{"compound": "monoclinic Ga₂Fe₅Si", "space_group": "C2/m, monoclinic", "system": "double counting: fixed, bands: r2scan, kelvin: 600", "method": "r2SCAN+DMFT at 600 K with a fixed double counting", "magnetic-ion contribution to the states at the poorer edge of the DMFT gap (0 if there is no gap or a wide band sets it) [%]": 0.00, "DMFT average long-lived local moment per Fe atom [Bohr magnetons]": 1.43}
{"compound": "tetragonal AgCoHf₄", "space_group": "P4/mmm, tetragonal", "method": "r2SCAN+DMFT at 600 K with a fixed double counting", "magnetic-ion contribution to the states at the poorer edge of the DMFT gap (0 if there is no gap or a wide band sets it) [%]": 0.00}